First-principles data

| Formula | Case | Functional | Remark | Result |
|---|---|---|---|---|
| α-cristobalite SiO$_{2}$(101) surface with 2.4 OSi(CH3)3 and 2.4 OH groups per nm² | surface O atom (bonded to H and Si, and to Al of the adsorbate; 3.4 Å below the adsorbate-free surface's top heavy atom) beside intact adsorbed AlMeCl2, at a coverage of 0.61/nm² | r2SCAN ΔSCF on r2SCAN+rVV10 geometries | its lab check passed, but had no case like this; one of several forms of this termination | core-level O 1s binding energy (from the vacuum level of the adsorbate-free surface, calibrated to one measured line) 539.48 eV; core-level O 1s binding-energy shift (relative to the substrate's own line) 2.21 eV; initial-state part of the O 1s shift (relative to the substrate's own line) 2.00 eV; final-state (screening) part of the O 1s shift (relative to the substrate's own line) 0.21 eV |
| hydroxylated β-Ga$_{2}$O$_{3}$(010) (5.8 terminal OH/nm², 5.8 bridging OH/nm²) | O atom (in C2H3O2; bonded to C, and to Ga of the surface; one of 2 alike) of the adsorbed product of the step OH* + AcOH → OAc* + H2O, at a coverage of 0.73/nm² | r2SCAN ΔSCF on r2SCAN+rVV10 geometries | its lab check passed, but had no case like this; the product may have lower forms | core-level O 1s binding energy (from the vacuum level of the adsorbate-free surface, calibrated to one measured line) 537.04 eV; core-level O 1s binding-energy shift (relative to the substrate's own line) 1.30 eV; initial-state part of the O 1s shift (relative to the substrate's own line) 0.41 eV; final-state (screening) part of the O 1s shift (relative to the substrate's own line) 0.89 eV |
| ($\bar{1}$11)-oriented monoclinic HfO$_{2}$ after surface hydroxylation (2.3 × 10¹⁴ terminal and 2.3 × 10¹⁴ bridging OH groups/cm²) | surface O atom (bonded to 3 Hf, and to S of the adsorbate; 0.7 Å below the adsorbate-free surface's top heavy atom) beside intact adsorbed SOCl2, at a coverage of 0.76/nm² | r2SCAN ΔSCF on r2SCAN+rVV10 geometries | its lab check passed, but had no case like this; partly dissociated, with a bond stretched by over 18%; at best metastable, as a reacted form is lower | core-level O 1s binding energy (from the vacuum level of the adsorbate-free surface, calibrated to one measured line) 537.10 eV; core-level O 1s binding-energy shift (relative to the substrate's own line) 1.90 eV; initial-state part of the O 1s shift (relative to the substrate's own line) 1.62 eV; final-state (screening) part of the O 1s shift (relative to the substrate's own line) 0.28 eV |
| clean NiSi(010) (Pnma setting, b the shortest axis) | O atom (bonded to C and Ti, and to Si of the surface; one of 3 alike) of intact adsorbed Ti(OMe)4, at a coverage of 0.89/nm² | PBEsol ΔSCF on r2SCAN+rVV10 geometries | its lab check passed, but had no case like this; the thin slab distorts; the surface is metastable, as it has a lower form; partly dissociated, with a bond stretched by over 18% | core-level O 1s binding energy (from the Fermi level, calibrated to one measured line) 532.85 eV |
| bare monoclinic ZrO2(-111) | surface O atom (bonded to 3 Zr, and to Mg of the adsorbate; 0.6 Å below the adsorbate-free surface's top heavy atom; one of 2 alike) beside intact adsorbed MgCp2, coverage 0.75 per nm² | HSE06 ΔSCF on r2SCAN+rVV10 geometries | its lab check passed, but had no case like this; partly dissociated, with a bond stretched by over 18% | core-level O 1s binding energy (from the vacuum level of the adsorbate-free surface, calibrated to one measured line) 534.83 eV; core-level O 1s binding-energy shift (relative to the substrate's own line) -0.35 eV |
| monoclinic-phase HfO$_{2}$(010) between two Mo(110) electrodes | O atom (bonded to 4 Hf at 2.09 to 2.21 Å; 2.6 Å from the defect's centre; 4.0 Å into the monoclinic HfO2(010) from the electrode's outer plane) at interstitial O (1.5 Å outside the electrode's outer plane) in a stack | LAK ΔSCF on r2SCAN geometries | atoms' shifts narrowly missed their lab check; one small model of the interface; the oxide's binding energies are probably too high | core-level O 1s binding energy (from the Fermi level, calibrated to one measured line) 531.55 eV |
| Ir(111) slab with a p(2×2) array of O adatoms in threefold fcc positions (¼ monolayer) | O atom (bonded to Mo, and to Ir of the surface) of intact adsorbed MoOCl4, at a coverage of 0.98/nm² | r2SCAN ΔSCF on r2SCAN+rVV10 geometries | its lab check passed, but had no case like this; at best metastable, as a reacted form is lower | core-level O 1s binding energy (from the Fermi level, calibrated to one measured line) 530.27 eV |
| amorphous Al$_{2}$O$_{3}$ bearing 7.2 OH groups per square nanometer | O atom (bonded to C and Ti, and to Al of the surface; O-C 1.45 Å, O-Ti 1.95 Å, O-surface Al 1.84 Å) of intact adsorbed Ti(OiPr)4, at a coverage of 0.45/nm² | r2SCAN ΔSCF on r2SCAN+rVV10 geometries | its lab check passed, but had no case like this; one small patch, and a learned potential made the glass; the surface is metastable, as it has a lower form; a bond of the surface opens | core-level O 1s binding energy (from the vacuum level of the adsorbate-free surface, calibrated to one measured line) 537.41 eV; core-level O 1s binding-energy shift (relative to the substrate's own line) 1.38 eV; initial-state part of the O 1s shift (relative to the substrate's own line) 1.56 eV; final-state (screening) part of the O 1s shift (relative to the substrate's own line) -0.18 eV |